L12 TaRh3 (space group Pm-3m), Re substituting for Ta, 1 in 8 | r2SCAN-L (remark: doubtful: it includes the strain energy of another functional's geometry) | substitution energy E_sub: 2.23 eV
Pb4Se4SnTe (space group Cm), Al-on-Pb substitution (Al_Pb) (site 2 of 4), 1 in 12 | rMS-RPBEl (remark: doubtful: it includes the strain energy of another functional's geometry) | substitution energy E_sub: 0.51 eV
NiAs-type TiSe (space group P63/mmc), Li substituting for Ti, 1 in 18 | MACE-MPA-0 (machine-learned potential) | substitution energy E_sub: -0.73 eV
Hf3Nb4C2N5 (space group P1), P substituting for N (site 3 of 5), 1 in 10 | LDA (remark: doubtful: it includes the strain energy of another functional's geometry) | substitution energy E_sub: 4.43 eV